formula	symmetry	method	DOS at EF with SOC [per eV per atom]
La3Pt8Ge	R3m	DFT (r2SCAN)	0.49
Sc11Ir4Sn9	Cmmm	DFT (r2SCAN)	0.46